Calculated properties

## GaN, Ru substitutional on Ga, charge 0, spin 1/2, about Cs symmetry, nucleus: Ga with 4 N at 1.94 to 1.96 Å, 3.11 Å from the atom with the most spin, mean of 2 alike
DD-PBE0 on HSE06 geometries results
remark: the isotropic part lacks core polarization
⁶⁹Ga isotropic hyperfine coupling: -11.4 MHz
dipolar hyperfine coupling T(⁶⁹Ga) (A∥ = A_iso + 2T): 1.17 MHz

## OsAl in Pm-3m, Re migration by the vacancy mechanism, on Al's site, paired with a vacancy of Al
r²SCAN results
remark: this method missed its lab check
activation energy of diffusion at a fixed vacancy concentration: 5.38 eV

## tetragonal HfSiO4 in I41/amd, No. 141, Mn substitutional on Hf, charge 0, spin 3/2, about C2v symmetry, nucleus: O with 1 Si at 1.64 Å, 1 Mn at 1.91 Å and 1 Hf at 2.19 Å, 1.91 Å from the atom with the most spin, mean of 2 alike
DD-PBE0 on HSE06 geometries results
¹⁷O hyperfine coupling (Axx + Ayy + Azz)/3: 2.47 MHz
¹⁷O anisotropic hfi parameter (A∥ − a)/2: 6.02 MHz
¹⁷O quadrupole coupling constant: 5.85 MHz
atomic spin population (Voronoi partitioning): -0.079 electrons

## monoclinic ZrO2 in P21/c, Ni on Zr's site, net spin 2 μB at charge 0 and 1 μB at charge -1
HSE06 results
remark: the same atoms are lower as another defect; the host also self-traps holes; such energies were too low in their lab check
vertical photoionisation energy for hole release from charge state 0: 2.39 eV

## gaseous RuOBr2, name: dibromooxoruthenium
binary-encounter-Bethe (BEB) theory on G0W0 levels//ωB97X-D3(BJ) results
remark: not checked against measurements; a ground state's spin is unsure
peak value of the total electron ionisation cross-section Q_ion: 14.9 Å²
E(σ_max) for electron-impact ionization: 70 eV

## wurtzite ZnO in P63mc, N on O's site, charge +1, 2 unpaired electrons
r²SCAN results
remark: sensitive to a small gap between the defect's levels
smallest eigenvalue of the on-site force-constant matrix of N: 8.7 eV/Å²
on-site force constant of N along the intermediate principal axis: 10.8 eV/Å²
on-site force constant of N along the stiffest direction: 13.0 eV/Å²

## a-InGaZnO4 surface at a coverage of 6.9 OH/nm², band of the O-C stretch of CH2 bonded to C and O (mixed with the C-C stretch of CH3 bonded to C; 2 modes per cell) at the reacting site after the step O-H* + Si(OEt)4 → O-Si(OEt)3* + EtOH, 1.2 nm² cell
PBEsol results
remark: one small patch, and a learned potential made the glass; the product may have lower forms
d_avg of the bonds involved in the stretching mode: 1.438 angstrom

## orthorhombic HfO2 in Pca21, No. 29, complex formed by a Ti substitutional on Hf and interstitial O, charge +1, spin 1/2, about C1 symmetry, nucleus: Ti with 8 O at 1.91 to 2.70 Å, part of the defect, 2.16 Å from the atom with the most spin
r2SCAN on HSE06 geometries results
remark: not checked against measurements; this charge is never the stable one; the electron may be partly the host's own; the sign means little, as η is near 1
⁴⁷Ti QCC: -34.7 MHz

## Ga-Zn-O in the amorphous phase (Ga:Zn at. ratio 1:1), Zn atom (with a share of the trapped electrons; neighbours O at 1.89, 1.93 and 2.18 Å; nearest metal Ga at 2.40 Å; 4.86 Å from the defect) at interstitial H (charge -1; as a hydroxyl; nearest metals Zn at 2.4 Å, Ga at 2.4 Å, Zn at 2.4 Å, Zn at 2.6 Å and Ga at 3.2 Å)
HSE06 on r2SCAN geometries results
remark: such values missed their lab check; a learned potential made the glass; metals trap two of the electrons; includes a lasting rearrangement of the glass
⁶⁷Zn quadrupolar coupling constant C_Q: 29.2 MHz
quadrupolar asymmetry parameter ηQ: 0.41

## GaP, Ta substitutional on Ga, charge 0, spin 1, about Td symmetry, nucleus: P with 3 Ga at 2.37 Å and 1 Ta at 2.42 Å, 2.42 Å from the atom with the most spin, mean of 4 alike
PBEsol on HSE06 geometries results
remark: the isotropic part lacks core polarization; in a test radical the isotropic part was over 25% off the all-electron value
A_iso(³¹P): -39.0 MHz
b(³¹P) (A∥ = a + 2b): -1.47 MHz

## In-Ga-Zn oxide (amorphous, 2:3:1 metal atomic ratio), metal with a share of the trapped electrons at an O vacancy (charge 0)
HSE06 ΔSCF on r2SCAN geometries results
remark: not checked against measurements; a learned potential made the glass; some sites may ionize in a larger cell; some sites include a lasting rearrangement of the glass
mean In 3d core-level binding-energy shift over 26 In sites (relative to the In mean in the defect-free film): -0.44 eV
lowest shift in In 3d core-electron binding energy (ΔCEBE) among 26 indium sites, measured from the indium mean in the defect-free film: -1.38 eV
In 3d core-level binding energy shift relative to the In average in the defect-free film (maximum over 26 sites where the atom is In): 0.05 eV
1σ width of the In 3d core-level shift (CLS) distribution for the 26 sites where that species is In: 0.32 eV
In 3d BE shift vs. the defect-free film's In mean (average of the 8 sites with 3 O as bonded neighbors): -0.48 eV
In 3d BE shift vs. the defect-free film's In mean (average of the 13 sites with 4 O as bonded neighbors): -0.40 eV

## otherwise adsorbate-free Si0.5Ge0.5(001)-2×1, reaction Cl* + H* → HCl(g) (recombinative desorption) at the two atoms of one dimer (Si-Cl and Si-H), 2.46 nm² cell
rev-vdW-DF2//r2SCAN+rVV10 results
remark: r2SCAN+rVV10 missed its lab check on barriers; a lower path may exist; one random arrangement of the alloy; the saddle may be that of another motion
E_act: 2.55 eV
reverse reaction barrier relative to the adsorbed product state: 0.05 eV
overall energy barrier including desorption (largest rise from any state to a later one): 2.55 eV

## near-interface carbon interstitial in SiO2/4H-SiC(1-100), 1.0 Å into the amorphous SiO2 from interface 2, bonded to 1 C + 3 Si at charge +2, bonded to 1 C + 2 Si at charge -2
HSE06 results
remark: one site in one model; includes a wider rearrangement of the stack; the defect moves or rebonds away from this site; not converged with the cell's size; its depth differs with its charge; this method missed its lab check; includes rebonding
configuration coordinate displacement ΔQ for the +2/0 transition: 14.9 amu^½ Å

## gas-phase reaction Ru(C2H5)Cp(CO)2 + Si(NH2)(OSiH3)3 → Ru(NHSi(OSiH3)3)Cp(CO)2 + C2H6, second reactant: a molecular model of an amino group on oxide; surface modeled: silicon oxynitride
PW6B95-D3(BJ)//ωB97X-D3(BJ) results
remark: not checked against measurements
ΔHr(T = 298 K): -12.3 kJ mol⁻¹

## gaseous Co2(CO)8⁻, doublet, anion of: dicobalt octacarbonyl
ωB97X-D3(BJ) results
net charge on each Co atom from Hirshfeld population analysis: -0.10 e
algebraically smallest Hirshfeld charge of an individual carbon monoxide ligand: -0.11 e
highest Hirshfeld charge on any carbonyl ligand: -0.09 e
unpaired spin population on each cobalt from Hirshfeld analysis: 0.62
ρ_spin per CO ligand (Hirshfeld): -0.03

## rutile GeO2 in P42/mnm, No. 136, complex formed by a Ga substitutional on Ge and a Si substitutional on Ge, charge -1, atom: Si with 6 O at 1.75 to 1.86 Å, part of the defect
PBEsol ΔSCF on r2SCAN geometries results
remark: such values missed their lab check; the frozen core may make Si's shifts 10 to 20% too large
Si 2p core-level shift with respect to Si_Ge in the 0 charge state: -0.47 eV